Computed values

With r²SCAN, we obtain for an arsenic dopant on an aluminum site in Rh2O3(II)-type Al2O3 (substituted fraction x = 1/16) a substitution energy of 7.2 eV.
With r²SCAN, we obtain for Pb substituting for Sc (site 1 of 2) in Sc2Se3 in C2/c (1 in 12) a substitution energy of 4.8 eV.
With r²SCAN, we obtain for Ag substituting for Pt (site 1 of 3) in Ba2Pt4Ga3Sb in C222 (1 in 12) a substitution energy of 1.1 eV.
Calculations on a sulfur dopant on a selenium site in MgHg3Se2Te2 in Cmm2 (substituted fraction x = 1/8) with MACE-MPA-0 (machine-learned potential) yield a substitution energy of 0.0 eV.
With HSE, we obtain for a sodium dopant on a potassium site in Rb2KAg3Sb2 in R-3m (substituted fraction x = 1/4) (remark: doubtful: it includes the strain energy of another functional's geometry) a substitution energy of 0.7 eV.
With r²SCAN, we obtain for a ruthenium dopant on an aluminum site in delafossite CuAlO2 in R-3m (substituted fraction x = 1/7) a substitution energy of 6.4 eV.
With GAM, we obtain for Rb substituting for Ba (10-fold site) in Ba3AlO5 in I4/mcm (1 in 24) (remark: doubtful: it includes the strain energy of another functional's geometry) a substitution energy of 3.6 eV.
With mBEEF, we obtain for a bismuth dopant on an antimony site (site 3 of 3) in In6P2AsSb3 in Pm (substituted fraction x = 1/6) a substitution energy of 0.4 eV.